Computed values

With r2SCAN, we obtain for BaWAs3 (No. 12) (at 3 GPa) (remark: without LO-TO splitting) an ω_max(Γ) of 299 cm⁻¹.